DFT results

Formula; Symmetry; Theory; Remark; Result; lab value
MoC; P6̄m2; optB86b-vdW on r2SCAN geometries; -; formation energy per atom (against diamond) -0.22 eV per atom; -
TiCl₂; R3m; optB88-vdW//rev-vdW-DF2; not checked against measurements; formation energy per atom -1.79 eV per atom; TiCl2 (P-3m1): formation enthalpy -515.47 kJ/mol (single crystal, 298.15 K, reaction calorimetry)
TaP; I4₁md; optB88-vdW//rev-vdW-DF2; not checked against measurements; formation energy per atom (from solid Ta and black phosphorus) -0.93 eV per atom; -
VBr₂; C2/m; optB88-vdW//rev-vdW-DF2; "not checked against measurements; open d shells are described poorly without a U"; formation energy per atom (from solid V and Br₂ gas) -1.16 eV per atom; -
IrO2; P42/mnm; PBEsol on r2SCAN geometries; -; formation energy per atom -0.88 eV per atom; formation enthalpy -241.5 kJ/mol, or -0.8343 eV/atom (298 K)
V₂N; P3̄1m; RPBE on rescaled r2SCAN geometries; -; formation energy per atom -0.84 eV per atom; formation enthalpy -264.5 kJ/mol (298 K)
TiP₂; Pnma; rev-vdW-DF2; not checked against measurements; formation energy per atom (from solid Ti and black phosphorus) -0.88 eV per atom; -
D022 Al₃Ta; -; r2SCAN+rVV10//rev-vdW-DF2 in VASP; -; formation energy per atom -0.37 eV per atom; formation enthalpy -95.3 kJ/mol (298 K, Knudsen effusion mass spectrometry)